Simulation summary

Calculations on platinum incorporated on the silicon sublattice in 4H-SiC (4H polytype, charge -1, spin 3/2, on the hexagonal site of Si, about C3v symmetry, nucleus: Pt with 4 C at 2.07 to 2.09 Å, part of the defect and with the most spin) with DD-PBE0 on HSE06 geometries (remark: transition-metal guests' couplings missed their lab check; the orbital term is left out, and may be large) yield an axial hyperfine parameter b for platinum-195 (defined by A∥ = a + 2b) of -6.51 MHz.
Calculations on platinum incorporated on the aluminum sublattice in sapphire (Al2O3) (charge -2, spin 1/2, about C1 symmetry, nucleus: Pt with 3 O at 2.01 to 2.12 Å, part of the defect and with the most spin) with PBEsol on HSE06 geometries (remark: transition-metal guests' couplings missed their lab check; this charge is never the stable one; the orbital term is left out, and may be large) yield an axial hyperfine parameter b for platinum-195 (defined by A∥ = a + 2b) of -267 MHz.